Calculated properties

crystal, symmetry, case, functional, remark, result
amorphous HfO2 with 6.7 OH per nm², -, "3-hexyne adsorbed, 1.19 nm² cell", transition-state theory on optB88-vdW//r²SCAN+rVV10, not checked against measurements; one patch of a glass that a learned potential made, kB T² d ln k_des/dT for molecular desorption at 250 °C 0.90 eV; base-10 logarithm of the rate constant for desorption of the intact molecule in s⁻¹ at 150 °C 6.2; base-10 logarithm of the rate constant for desorption of the intact molecule in s⁻¹ at 250 °C 8.3; base-10 logarithm of the rate constant for desorption of the intact molecule in s⁻¹ at 350 °C 9.6; base-10 logarithm of the rate constant for desorption of the intact molecule in s⁻¹ at 450 °C 10.6
gaseous BiOCl, -, name: chlorooxobismuth, ωB97X-D3(BJ), -, harmonic frequency 1 of 3 (lowest to highest) 182 cm^-1; harmonic frequency 2 of 3 (lowest to highest) 341 cm^-1; harmonic frequency 3 of 3 (lowest to highest) 851 cm^-1
amorphous InGaZnO_x (In/Ga/Zn molar ratio 2/3/1), -, "Ga atom (neighbours O at 1.84, 1.86, 1.94 and 1.96 Å; nearest metal In at 2.99 Å; 2.01 Å from the defect) at an O vacancy (charge +1; the missing O was bonded to 1 In and 2 Ga; nearest metals Ga at 1.8 Å, Ga at 2.0 Å, In at 2.3 Å, Ga at 3.4 Å and Zn at 3.6 Å)", LAK on r²SCAN geometries, not checked against measurements; a learned potential made the glass; the isotropic part lacks core polarization; this form is never the stable one in HSE06, ⁶⁹Ga Fermi-contact hyperfine constant 172 MHz; smallest-magnitude principal component of the ⁶⁹Ga HFC tensor 155 MHz; ⁶⁹Ga hyperfine principal value (intermediate in magnitude) 159 MHz; principal value of A(⁶⁹Ga) with the largest magnitude 202 MHz
intermediate in the insertion RhCl(CO)2(g) + SiH2(g) → Rh(SiH2Cl)(CO)2(g), -, "on the singlet surface but off the reaction path, with the old bonds as well as the new", ωB97X-D3(BJ), -, scissile Rh–Cl bond distance 2.37 Å; Mayer bond order of the Rh–Cl bond broken in the reaction 0.45; r(Rh–Si) for the bond made in the reaction 2.75 Å; Mayer bond order of the Rh–Si bond formed in the reaction 0.31; r(Si–Cl) for the bond made in the reaction 2.24 Å; Mayer bond order of the Si–Cl bond formed in the reaction 0.77
koutekite (Cu5As2), -, "r2SCAN-relaxed structure, c < a < b", r²SCAN + Boltzmann transport with a constant mean free path, not checked against measurements, "transverse Lorentz-force magnetoresistance Δρ/ρ (mean over three axes, B × MFP = 100 T nm) 2.7 %; transverse Lorentz-force magnetoresistance Δρ/ρ (mean over three axes, B × MFP = 1000 T nm) 64 %; orbital contribution to the longitudinal magnetoresistance at Bλ = 100 T nm, averaged over x, y and z 2.1 %; orbital contribution to the longitudinal magnetoresistance at Bλ = 1000 T nm, averaged over x, y and z 39 %"
the reaction CH2NH* → CH2* + NH* on Co/Si-terminated CoSi(100), -, -, rev-vdW-DF2, -, C-N bond length in the transition state (breaking bond) 2.16 Å; TS imaginary mode frequency with a frozen slab (absolute value) 318 cm^-1; net charge on the adsorbate at the saddle point (Bader partitioning) -1.23 e; ZPVE correction to the forward barrier height -0.13 eV
monoclinic gallium oxide, -, "N atom occupying an O lattice site, 3-coordinate O site, mean O–Ga bond length 1.87 Å, spin-only moments 0 μB (charge +1) and 1 μB (charge 0)", DFT (r2SCAN), "a lower electronic state was found; from an extrapolated curve; such barriers missed their lab check, and real ones can be far lower", "electron capture barrier Eb (classical, CCD, initial charge state q = +1) 0.12 eV"
the reaction SiF3* → SiF2* + F* on Si-terminated C49-TiSi2(021) (axes a < c < b), -, -, rev-vdW-DF2, not checked against measurements, reaction energy at infinite separation of the adsorbed species 0.12 eV
reaction Ru(chd)(CO)3* → Ru(CO)3* + chd* on Ru(0001) precovered with 5.0 O per nm², -, "1.59 nm² cell, chd: 1,3-cyclohexadiene", optB88-vdW//rev-vdW-DF2, "the same calculation in rev-vdW-DF2 missed its lab check on clean surfaces' barriers; the path may rise further; any barrier to entering the layer is left out; only an estimate, as no saddle converged", ETS − E(gas-phase reactant) -0.02 eV
Rh (rhodium), "Fm-3m, #225", "N–vacancy complex, N coordinated by 5 Rh, vacancy formation energy included, N from NH3 releasing H2", r²SCAN+rVV10 on rescaled r²SCAN geometries, not checked against measurements, dissolution energy neglecting zero-point vibrations 3.73 eV; dissolution energy with r2SCAN zero-point correction 3.31 eV
HfO2 in the polar orthorhombic Pca2_1 structure with Y replacing 6.25% of the cations and O vacancies on 1.56% (compensating) and 3.12% (uncompensated) of the O sites, -, "zero stress, single Hf30Y2O61 SQS, single domain, axis 1 ∥ long axis, axis 3 ∥ P (fluorite reference)", DFT (r2SCAN), not checked against measurements; an electronic state is unsure, "d33 piezoelectric coefficient -2.3 pm/V; d31 piezoelectric coefficient -2.6 pm/V; d32 piezoelectric coefficient -1.5 pm/V; d15 piezoelectric coefficient -2.6 pm/V; d24 piezoelectric coefficient 6.1 pm/V; effective piezoelectric coefficient d33,f of a clamped film along c -3.64 pm/V"
amorphous InGaZnO_x (In/Ga/Zn molar ratio 1/3/6), -, "Zn atom (bonded to 5 O; 3.78 Å from the defect) at an O vacancy (charge +2; the missing O was bonded to 1 In, 2 Ga and 1 Zn; nearest metals Zn at 2.3 Å, In at 2.6 Å, Ga at 2.8 Å, Ga at 2.9 Å and Ga at 3.1 Å)", LAK on r²SCAN geometries, such values missed their lab check; a learned potential made the glass, zinc-67 quadrupolar coupling C_Q 26.5 MHz
amorphous InGaZnO_x (In/Ga/Zn molar ratio 2/1/1), -, "Ga atom (bonded to 4 O; 3.39 Å from the defect) at an O vacancy (charge 0; the missing O was bonded to 2 In and 1 Ga; nearest metals In at 1.6 Å, In at 1.8 Å, In at 2.7 Å, Ga at 2.8 Å and Ga at 3.4 Å)", LAK on r²SCAN geometries, such values missed their lab check; a learned potential made the glass, C_Q(⁷¹Ga) 24.8 MHz
surface step Ir(CH3C(O)CC(CH3)O)(CO)2* → Ir(CO)2* + CH3C(O)CC(CH3)O* on the Ir(111) surface, -, -, optB88-vdW//rev-vdW-DF2, the same calculation in rev-vdW-DF2 missed its lab check, transition-state energy relative to the adsorbed reactant 0.34 eV
single Ru adatom on free-standing monolayer h-BN containing a B monovacancy with its 3 edge atoms substituted by O, -, -, RPBE on r²SCAN+rVV10 geometries, not checked against measurements; assumes that the spin changes freely, "Eb for penetration through the sheet, from the landing site 2.13 eV"
otherwise clean Ge(001)-2×1, -, "reaction H* + H* → H2(g) (recombinative desorption) at the two atoms of one dimer (Ge-H and Sn-H), 2.56 nm² cell", r²SCAN+rVV10, the surface rearranged as it relaxed, transition-state interatomic distance of the H–H bond made in the reaction 1.13 Å; d(Ge–H) at the TS (bond cleaved) 1.67 Å; d(Sn–H) at the TS (bond cleaved) 2.31 Å; lower bound on the TS imaginary frequency 1156 cm^-1
hydroxylated m-ZrO2(-111) with 4.5 bridging OH/nm², -, "reaction Ru(tmm)(CO)3 → Ru(tmm)(CO)2* + CO (Ru(tmm)(CO)3 = tricarbonyl(trimethylenemethane)ruthenium) at a full inhibitor layer of aniline (bound by aniline + OH* → C6H6N* + H2O; 2.3 per nm²), cell footprint 1.33 nm², gas pressure set to 10 Pa", transition-state theory on r²SCAN+rVV10, not checked against measurements; other bonds change too; with estimated vibrations, "log10 of the net turnover frequency in s⁻¹ at 150 °C, neglecting competing reactions -16.9; log10 of the net turnover frequency in s⁻¹ at 250 °C, neglecting competing reactions -13.8; log10 of the net turnover frequency in s⁻¹ at 350 °C, neglecting competing reactions -11.7"
formation of the GeCl2(NiPr2)⁺/Cl⁻ ion pair in electron collisions with free GeCl3(NiPr2) molecules, -, -, B2GP-PLYP-D3(BJ)//ωB97X-D3(BJ), not checked against measurements, thermochemical onset at 0 K 7.23 eV
β-Si3N4(0001) with 6.0 F and 6.0 NH per nm², -, "reacted AlMe2(OiPr) (split into C4H10AlFO (with F from the slab, on F) and CH3 (on Si)), coverage 0.67 per nm²", r²SCAN on r²SCAN+rVV10 geometries, other products may be lower, change in vacuum level on adsorption (after minus before) -0.03 eV
reaction PhMe* + O* → cyclo[C(CH2)CHCHCHCHCH]* + OH* on Mo(110), -, -, harmonic transition-state theory on r²SCAN+rVV10//rev-vdW-DF2, the same calculation in rev-vdW-DF2 missed its lab check on barriers, "lg(kf/s⁻¹) at 200 °C, site-normalised, unit coverages 1.0; lg(kf/s⁻¹) at 300 °C, site-normalised, unit coverages 3.0; lg(kf/s⁻¹) at 400 °C, site-normalised, unit coverages 4.4; log₁₀(k_−1/s⁻¹), reverse step, per site with θ = 1 for each reacting adsorbate, T = 300 °C 5.2"
an extra Pb atom in fluorosilicate glass (SiOF) with 7% F, -, "charge 0, mean over cells' lowest sites", HSE06 on r²SCAN geometries, not checked against measurements; the glass is a bond-switching model, insertion energy relative to an isolated Pb atom 0.12 eV
bare Pt(111) surface, -, "one impact of a neutral 6.8 eV Xe atom, impact at 45° to the surface normal on a slab at 0 K, incoming line at perpendicular distances of 1.72 and 1.99 Å from two uppermost Pt atoms, depth positive below the highest host atom and negative above", r²SCAN molecular dynamics, "one trajectory, not a mean", kinetic energy (KE) of the bombarding particle after 1.3 fs 6.86 eV; kinetic energy (KE) of the bombarding particle after 24 fs 6.90 eV; kinetic energy (KE) of the bombarding particle after 44.4 fs 6.90 eV; kinetic energy (KE) of the bombarding particle after 64.9 fs 6.79 eV; kinetic energy (KE) of the bombarding particle after 85.7 fs 6.25 eV; kinetic energy (KE) of the bombarding particle after 108.5 fs 4.31 eV
solid Cu2(C15H28N3)2 (C15H28N3 has SMILES CN(C)C(=NC1CCCCC1)[N-]C1CCCCC1), -, "molecular crystal, SG P-1, 2 f.u./primitive cell", rev-vdW-DF2, -, mass density 1.325 g/cm^3
hydrogen interstitial close to the amorphous Al2O3/amorphous SiO2 interface, -, "on the a-SiO2 side, 3.6 Å from interface 2, bonds: 1 O at charge +1, 1 Si at charge -1", TASK, one site in one model; the same calculation in HSE06 missed its lab check, thermodynamic charge-state transition energy (+1/-1) measured from the valence band top of amorphous Al2O3 3.30 eV
NiCl2(10-14) with an extra NiCl2 formula unit, -, "reaction Ni(NH3)2* + 2 Cl* → NiCl2(NH3)2(g) at the added Ni atom (originally bonded to 4 Cl), surface area of 1.44 nm² per cell", RPBE//r²SCAN+rVV10, not checked against measurements; another spin state is close in energy, energy change on desorption of the etch product -0.07 eV
Si–N bond cleavage by aqueous OH⁻ in the silicon nitride cluster model Si(NH2)3-NHSi(OH)3, -, "associative pathway, 3 additional explicit waters, etchant concentration 1 mol/L", ωB97M-V/C-PCM//B3LYP-D4, this method missed its lab check, "ΔG_IM4 relative to the sum of the isolated reactants (adduct, T = 25 °C) 21.3 kJ mol⁻¹; Gibbs free energy at 25 °C of the fifth transition structure (breaking Si–N bond) referenced to the infinitely separated reactants 16.6 kJ mol⁻¹; ΔG of the product complex vs. separated reactants (25 °C) -48.9 kJ mol⁻¹"
the gas-phase protolysis MoCl5 + CH3OH → Mo(CH3O)Cl4 + HCl, -, -, PW6B95-D3(BJ)//ωB97X-D3(BJ), the same calculation in ωB97M-V missed its lab check on transition metals' reaction enthalpies, H(products) − H(reactants) at 298 K -37.9 kJ mol⁻¹
near-interface oxygen vacancy in a-HfO2/a-InGa3Zn2O8, -, "site in the amorphous InGa3Zn2O8 film, 0.7 Å off interface 2, bonds to 1 gallium, 1 hafnium and 1 zinc", TASK, one site in one model; shallow levels aren't counted; a lower structure may be missing, stable charge state q for any EF in the a-InGa3Zn2O8 gap 2 e
gaseous Co(acac)2, -, "10 Pa in 100 Pa of N2, acac: acetylacetonate", unimolecular rate theory on PBE0-D3(BJ), the same calculation in ωB97M-V missed its lab check on main-group rates, "log k upper limit (base 10, k in s⁻¹) for total one-step unimolecular decomposition at 100 °C -21.4; log k upper limit (base 10, k in s⁻¹) for total one-step unimolecular decomposition at 200 °C -13.6; log k upper limit (base 10, k in s⁻¹) for total one-step unimolecular decomposition at 300 °C -8.6; log k upper limit (base 10, k in s⁻¹) for total one-step unimolecular decomposition at 400 °C -5.1; temperature where the upper bound to the summed rate of one-step unimolecular decomposition pathways equals 0.01 s⁻¹ 520 °C"
two-atom system of uncharged Ru and Cd in free space, -, "lowest-energy electronic solution found, vs. two non-interacting atoms", scalar-relativistic r²SCAN, not checked against measurements, interaction energy at a separation of 0.8 Å 581.5 eV; interaction energy at a separation of 0.9 Å 352.4 eV; interaction energy at a separation of 1 Å 222.9 eV; interaction energy at a separation of 1.1 Å 145.2 eV; interaction energy at a separation of 1.2 Å 95.58 eV; interaction energy at a separation of 1.3 Å 62.92 eV
gaseous Mo(CO)5⁺, -, "doublet, cation of: pentacarbonylmolybdenum", ωB97X-D3(BJ), -, smallest molybdenum–carbon internuclear separation (central atom to ligand) 2.010 Å; largest Mo–C separation between centre and ligand 2.119 Å; smallest C–Mo–C bond angle 85 deg; widest C–Mo–C angle 179 deg
Cu, Fm-3m, In on Cu's site at the extrinsic stacking fault on (111), DFT (r2SCAN), not checked against measurements, segregation energy at the site closest to the fault plane (negative = bound) -0.055 eV